Simulation summary

Calculations on ZrO2:(Al,Ta) in the polar Pca2₁ phase, on 6.25% and 6.25% of cation sites respectively (in-plane lattice fixed to the polar phase's (001) plane at +2% biaxial strain, most stable orientation of this phase, one Zr28Al2Ta2O64 special quasirandom structure) with r2SCAN+rVV10 yield an O effective coordination number of 3.1 and a mean bond length of oxygen atoms of 2.114 Å. Calculations on P42/nmc-phase Hf0.5Zr0.5O2 whose cation sites are 6.25% Tm and whose O sites are 1.56% vacant, the vacancies compensating the dopant (stress-free, Hf15Zr15Tm2O63 SQS supercell, one configuration) with r2SCAN+rVV10 yield an O effective coordination number of 3.4 and a mean bond length of oxygen atoms of 2.158 Å.